Simulation summary

KLiNb2O6 [R32] | PBE | formation energy: -2.52 eV per atom
SnPtS2Se2, nanosheet | MACE-MPA-0 (machine-learned potential) | formation energy: -0.37 eV per atom
CuIn4 [C2/m] | RPBE (remark: doubtful: it includes the strain energy of another functional's geometry) | formation energy: 0.11 eV per atom
Ga6PAs2Sb3 [Pm] | PBEsol+D3(BJ) (remark: doubtful: it includes the strain energy of another functional's geometry) | formation energy: -0.13 eV per atom